Simulation summary

1. KFeSe₂ (C2/c, No. 15), (001)-plane biaxial strain: -1.5%: r2SCAN longest K–X distance (X = first-shell neighbor) 3.530 angstrom, strain perpendicular to the (001) plane 0.532 %
2. gallium antimonate (C2/m, No. 12): PET-OMat-S (machine-learned potential) (remark: without LO-TO splitting) highest Γ-point phonon frequency 869 cm^-1
3. CGa₄Cl₆O (R3m, No. 160), pressure: 1 GPa: HSE06+D3 theoretical smallest direct gap 3.689 eV, directional harmonic mean hole mass ⟨1/m_h*⟩⁻¹ 1.044 mₑ
4. YCr₂Ga₂ (I4/mmm, No. 139): PET-OMat-S (machine-learned potential) (remark: without LO-TO splitting) highest Γ-point phonon frequency 280 cm^-1
5. Ru2CuAl (P4/mmm): r2SCAN bulk modulus B_0 232 GPa
6. CrRuFeAl (F4̄3m, No. 216): r2SCAN enthalpy of formation -0.10 eV atom⁻¹
7. Ti5Al2C3 (R-3m), +1% uniaxial strain along [11-20]: PBEsol theoretical VBM–CBM gap 0.00 eV
8. Mn3Fe7Ni2Pd2 (P4mm): PBEsol (remark: doubtful) unit-cell parameter a 2.524 angstrom, unit-cell parameter c 24.81 angstrom, calculated density 9.304 g/cm3, average distance from each atom to its closest neighbor 2.467 angstrom